formula, space group, case, functional, remark, result
the gas-phase protolysis SiCl(CH3)3 + CH3C(O)OH → Si(CH3)3(OC(CH3)(O)) + HCl, -, -, transition-state theory with Eckart tunneling on PW6B95-D3(BJ)//ωB97X-D3(BJ), the same calculation in ωB97M-V missed its lab check on rates, decadic logarithm of the reaction rate constant in cm³ per molecule per second at 100 °C in the high-pressure limit -28.2; decadic logarithm of the reaction rate constant in cm³ per molecule per second at 200 °C in the high-pressure limit -25.5; decadic logarithm of the reaction rate constant in cm³ per molecule per second at 300 °C in the high-pressure limit -23.7; decadic logarithm of the reaction rate constant in cm³ per molecule per second at 400 °C in the high-pressure limit -22.5
"heavily Zn-doped γ-InSe (R3m), [Zn] = 3.4×10²⁰ cm⁻³ (2% of In sites)", -, "bulk van der Waals crystal, ordered neutral dopants on the site next to 3 Se and 1 In in the layer's lower half along z, lattice fixed at undoped-host r2SCAN+rVV10 values, 3m site, without spin-orbit coupling", r2SCAN on r2SCAN+rVV10 geometries, "the same calculation in HSE06 missed its lab check; another form is close in energy, and other methods may prefer it", "computed carrier-induced bandgap shift at matched hole density (undoped host, uniform neutralising background) 0.011 eV; blue shift of the absorption edge of the undoped host at the same hole concentration in jellium 0.479 eV; Drude effective mass of the pure host with as many valence-band holes on a homogeneous negative background 0.490 m_0; unscreened plasmon energy of the undoped host at matched hole density in a homogeneous neutralizing background 0.978 eV"
gas-phase dissociative ionization e⁻ + Ti(C5Me5)H3 → TiH3 + C5Me5⁺ + 2 e⁻, -, -, r2SCAN-D4//ωB97X-D3(BJ), not checked against measurements, "E_th (thermochemical, 0 K) 10.52 eV"
m-hafnia, -, "magnesium–niobium defect pair (Mg_Hf–Nb_Hf), charge -2, spin 1/2, about C1 symmetry, nucleus: Nb with 7 O at 1.92 to 2.31 Å, part of the defect and with the most spin", DD-PBE0 on HSE06 geometries, "transition-metal guests' couplings missed their lab check; the orbital term is left out, and may be large", axial part (A∥ − A_iso)/2 of the niobium-93 hyperfine tensor 111 MHz
oxidation of the Ge–Si bond in the SiGe cluster model GeH(SiH3)(OH)-SiH3 by HO2⁻ in water, -, "3 extra explicit H2O, [etchant] = 1 M, multistep oxidation pathway", ωB97M-V/SMD//B3LYP-D4, this method missed its lab check; the change with temperature is unreliable; ωB97M-V's barriers for Ge and SiGe are far above those from measured etch rates, "Gibbs free energy barrier at 80 °C (largest rise from the reactants or any preceding minimum, including off-path minima) 44.3 kJ mol⁻¹"
clean W(110), -, "N atom (in C2H6N; bonded to 2 C, and to 2 W of the surface) of the adsorbed product of the step Ta(NMe2)5 → Ta(NMe2)4* + NMe2*, adsorbate coverage of 0.88 per nm²", RPBE ΔSCF on r2SCAN+rVV10 geometries, "its lab check passed, but had no case like this; the product may have lower forms", "N 1s BE (vs. E_F, one-point calibration to experiment) 398.81 eV"
clean Au(111), -, "reaction H2 → H* + H* (dissociative adsorption), surface cell area 1.16 nm²", r2SCAN+rVV10, -, TS bond length of the H–H bond that is cleaved 1.28 Å; lower bound on the size of the imaginary frequency along the reaction coordinate at the TS 918 1/cm
rock-salt zirconium mononitride, "Fm-3m, #225", cobalt substituting for zirconium (Co_Zr), RPBE, not checked against measurements, triply degenerate eigenvalue of the elastic dipole tensor (> 0 for dilatation of the crystal) -4.9 eV
gaseous GeI4, -, name: germanium tetraiodide, binary-encounter-Bethe (BEB) theory on G0W0 levels//ωB97X-D3(BJ), not checked against measurements, E(σ_max) for electron-impact ionization 52 eV
amorphous oxide with a metal composition of In:Ga:Zn = 2:1:3, -, "O atom (bonded to 1 In, 1 Ga and 2 Zn; 3.06 Å from the defect) at an O vacancy holding one H (charge -1; as H on metal; the missing O was bonded to 2 In and 2 Zn; nearest metals In at 1.4 Å, In at 2.3 Å, Zn at 2.4 Å, Zn at 3.1 Å and Zn at 3.1 Å)", HSE06 on r2SCAN geometries, "such values missed their lab check; a learned potential made the glass; it may ionize in a larger cell; metals trap two of the electrons, and in HSE06 such forms are almost never as stable as charge +1", ¹⁷O NMR quadrupolar coupling parameter C_Q 2.20 MHz
rock salt ZnO with Ga on 8.33% of the cation sites and compensating vacancies on 4.17% of the cation sites, -, "stress-free, one quasi-random Zn42Ga4O48 cell", r2SCAN+rVV10, this method missed its lab check, ΔE vs. wurtzite (B4) 101.9 meV per formula unit
the reaction SiH(CH3)3* → Si(CH3)3* + H* on Ir(111) precovered with 2.5 Me-amd per nm², -, "1.61 nm² cell, Me-amd: N,N'-dimethylacetamidinate", harmonic transition-state theory on RPBE//rev-vdW-DF2, "the path may rise further; only an estimate, as no saddle converged; may be too fast, as any rise to the separated fragments isn't counted; the reactant is unbound in this method, so this means little", log10 k_f(200 °C) in s⁻¹ 12.3; log10 k_f(300 °C) in s⁻¹ 12.3; log10 k_f(400 °C) in s⁻¹ 12.4
4H-silicon carbide, -, "ruthenium substituting for silicon (Ru_Si), 4H polytype, charge -1, spin 1/2, on the hexagonal site of Si, about Cs symmetry, nucleus: C with 3 Si at 1.85 to 1.87 Å and 1 Ru at 2.00 Å, 2.0 Å from the atom with the most spin, mean of 2 alike", r2SCAN on HSE06 geometries, in a test radical the isotropic part was over 25% off the all-electron value, ¹³C Fermi contact term a -6.16 MHz; anisotropic ¹³C HFC A_aniso (A∥ = A_iso + 2A_aniso) 3.30 MHz
dissociation of adsorbed CH3CH2OH into adsorbed CH3CH2O and H on Mo(110) with 2.3 preadsorbed Cp ligands per nm², -, 1.75 nm² surface supercell, harmonic transition-state theory on RPBE//rev-vdW-DF2, -, log10 of the backward rate constant in site⁻¹ s⁻¹ at 300 °C and unit coverages -1.1
"ZrSSe/SnS2 heterobilayer (top/bottom) in AbC/AcB stacking, upper layer Se-Zr-S bottom to top", -, "atomic planes listed from the bottom, A/B/C for anions, layers strained to share one in-plane unit cell", rev-vdW-DF2 with spin-orbit coupling, not checked against measurements, computed E_g 0.37 eV
"bare NiSi(010), in the setting Pnma, whose b is the shortest axis", -, "intact adsorbed HCHO, coverage 0.89 per nm²", r2SCAN on r2SCAN+rVV10 geometries, "the thin slab distorts; the surface is metastable, as it has a lower form", WF after adsorption 4.72 eV
the (001) surface of β (C2/m) Ga2O3, -, "with water at a chemical potential of -1.0 eV from a free molecule's energy at 0 K, lowest termination found", r2SCAN+rVV10, this method missed its lab check, excess surface energy 0.75 J/m2
surface-hydroxylated anatase TiO2(001) (4.7 OH_t/nm²), -, "C atom (in C4H12NSi; bonded to 3 H and C; one of 2 alike) of the adsorbed product of the step O-H* + SiH2(NEt2)2 → O-SiH2(NEt2)* + HNEt2, adsorbate coverage of 0.78 per nm²", r2SCAN ΔSCF on r2SCAN+rVV10 geometries, not checked against measurements; the real surface's full reconstruction is left out; the product may have lower forms, core-level C 1s binding-energy shift relative to C bonded to 3 H and C in gaseous SiH2(NEt2)2 -0.38 eV; initial-state part of the C 1s shift (relative to C bonded to 3 H and C in gaseous SiH2(NEt2)2) 0.34 eV; final-state (screening) part of the C 1s shift (relative to C bonded to 3 H and C in gaseous SiH2(NEt2)2) -0.72 eV
amorphous In-Ga oxide (In:Ga = 3:1), -, "O atom (neighbours In at 2.02 Å (which has 4 O), In at 2.10 Å (5 O), In at 2.12 Å (6 O); 3.16 Å from the defect) at an O vacancy (charge +2; the missing O was bonded to 2 In and 1 Ga; nearest metals Ga at 2.1 Å, In at 2.5 Å, In at 2.7 Å, In at 3.1 Å and In at 3.2 Å), 1 eV broadening, energy scale calibrated to ZnO's measured peak", r2SCAN with a full core hole, not checked against measurements; a learned potential made the glass, "O K-edge XANES peak height (absolute cross section, peak 1 of 4) 0.79 Mb; oxygen K-edge photoabsorption cross section at peak 2 of 4 0.75 Mb; peak absorption cross section σ_peak at the oxygen K edge (3rd peak out of 4) 0.80 Mb; σ_abs at the 4th of 4 O K-edge maxima 0.40 Mb"
tetragonal STO, -, "mercury substituting for titanium (Hg_Ti), spin-polarized, total moment 1 μB at charge state -1 and 0 μB at charge state -2", DFT-HSE06, "one charge is never the lowest (negative U); the carrier changes its orbital on the way; depends on the cell's size; may include a distortion of the host itself; from an extrapolated curve; such barriers missed their lab check, and real ones can be far lower", "E_b,p (classical, CC diagram, q = -2 before capture) 0.00 eV"
ZnInGaO4 (indium gallium zinc oxide), "R3m, #160", "strontium substituting for gallium (Sr_Ga), ordered approximant, net defect charge -1 e, 1×10²⁶ defects/m³, e-ph scattering omitted", PBEsol (partly with r2SCAN force constants) + T-matrix and Boltzmann transport, "the same calculation in r2SCAN missed its lab check on dopants that give free carriers; the defect's scattering is probably a little low; the real, disordered material conducts heat much less well", phonon thermal conductivity normal to the c-axis at room temperature 19.2 W/m-K; κ_L ∥ c at room temperature 13.7 W/m-K
ZnO (zinc(II) oxide), -, "sulfur–vacancy defect pair (S_O–Va_Zn), charge +1, spin 1/2, about C1 symmetry, nucleus: Zn with 3 O at 1.95 to 1.96 Å and 1 S at 2.42 Å, 2.42 Å from the atom with the most spin", DFT-HSE06, -, quadrupole coupling constant of ⁶⁷Zn 23.7 MHz; asymmetry parameter η 0.15; integrated spin magnetization in the atom's Voronoi volume 0.009 electrons; N_s↑ − N_s↓ in the atom's PAW sphere -0.002 electrons; p-orbital spin population in the atom's PAW sphere -0.001 electrons; integrated d spin density inside the atomic PAW sphere 0.005 electrons
one C atom on free-standing graphene with a divacancy rebuilt as three pentagons and three heptagons, -, -, rev-vdW-DF2 on r2SCAN+rVV10 geometries, "r2SCAN+rVV10 missed the one such barrier measured; bonds of the sheet break open; may not be converged; only between two bound sites, not for getting free; leaving the opening costs more; changing places with one of the sheet's atoms may be far easier; partly strain, at r2SCAN+rVV10's lattice constant", E_a for sheet penetration from the landing site 0.53 eV
Cl occupying the oxygen site in amorphous 10:1:1 In-Ga-Zn oxide, -, "at an O site with original In–O bond lengths of 2.01, 2.12 and 2.14 Å", HISS, a learned potential made the glass; not checked against measurements; one site in one model; includes a lasting rearrangement of the glass, "energy change on filling the oxygen vacancy from ½Cl2 (charge 0 before and +1 after, Fermi level at the conduction band edge, negative if favourable) -1.73 eV; energy change on filling the oxygen vacancy from ½Cl2 (charge +2 before and +1 after, Fermi level at the conduction band edge, negative if favourable) -2.77 eV"